Q: What does MS0 give for chromium substituting for aluminum (Cr$_\text{Al}$) in tetragonal copper aluminum ditelluride (CuAlTe$_{2}$) (No. 122) (1 out of 8) (remark: doubtful: it includes the strain energy of another functional's geometry)?
A: The substitution energy is 1.49 eV.

Q: What does PBEsol give for germanium substituting for boron (Ge$_\text{B}$) in hexagonal BCNa (No. 187) (1 out of 12)?
A: The substitution energy is 2.48 eV.

Task: estimate the PBEsol result for antimony substituting for aluminum (Sb$_\text{Al}$) in vanadium aluminum carbide MAX phase (No. 194) (1 out of 8).
Answer: substitution energy 0.69 eV

Task: estimate the PBEsol result for zinc substituting for iron (Zn$_\text{Fe}$) in edgarite (FeNb$_{3}$S$_{6}$) (No. 182) (1 out of 4).
Answer: substitution energy 0.03 eV

Q: What does mBEEF give for antimony substituting for tungsten (Sb$_\text{W}$) in trigonal MoSe$_{2}$Te$_{2}$W (No. 164) (1 out of 6) (remark: doubtful: it includes the strain energy of another functional's geometry)?
A: The substitution energy is 3.24 eV.

Task: estimate the r2SCAN result for indium substituting for gold (In$_\text{Au}$) (8-fold site) in tetragonal Au$_{3}$NbZr$_{4}$ (No. 123) (1 out of 12).
Answer: substitution energy 0.42 eV

Q: What does PBEsol give for manganese substituting for titanium (Mn$_\text{Ti}$) in ramsdellite-type titanium dioxide (1 out of 16)?
A: The substitution energy is 4.25 eV.

Q: What does r2SCAN give for scandium substituting for barium (Sc$_\text{Ba}$) in monoclinic Ba$_{2}$LaNbO$_{6}$ (No. 12) (1 out of 6)?
A: The substitution energy is 1.45 eV.

Q: What does r2SCAN give for arsenic substituting for silicon (As$_\text{Si}$) in rhombohedral Sc$_{2}$SiTe (No. 166) (1 out of 7)?
A: The substitution energy is -2.09 eV.

Task: estimate the SG4 result for yttrium substituting for molybdenum (Y$_\text{Mo}$) in orthorhombic molybdenum diphosphide (MoP$_{2}$) (No. 36) (1 out of 12) (remark: doubtful: it includes the strain energy of another functional's geometry).
Answer: substitution energy 1.30 eV

Task: estimate the r2SCAN+SOC result for W substituting for Ti in Hf2Nb2TiC5 (R3m) (1 in 4) (remark: doubtful: it includes the strain energy of another functional's geometry).
Answer: substitution energy 1.86 eV

Task: estimate the HSE06 result for manganese substituting for zinc (Mn$_\text{Zn}$) (site 2 of 3) in trigonal Cd$_{3}$Se$_{2}$Te$_{4}$Zn$_{3}$ (No. 156) (1 out of 9).
Answer: substitution energy -0.22 eV

Q: What does WC give for F substituting for O in Ca4AsBiO (I4mm) (1 in 5) (remark: doubtful: it includes the strain energy of another functional's geometry)?
A: The substitution energy is 1.00 eV.

Q: What does PBEsol give for lead substituting for tantalum (Pb$_\text{Ta}$) (7-fold site) in orthorhombic B$_{4}$Ta$_{3}$ (No. 71) (1 out of 15)?
A: The substitution energy is 7.05 eV.

Q: What does r2SCAN give for scandium substituting for titanium (Sc$_\text{Ti}$) in cubic SnTi$_{3}$ (No. 221) (1 out of 24)?
A: The substitution energy is 0.01 eV.

Q: What does HSE06 give for Cu substituting for Zn in Mg2ZnS2Se (Cmc21) (1 in 8)?
A: The substitution energy is 2.02 eV.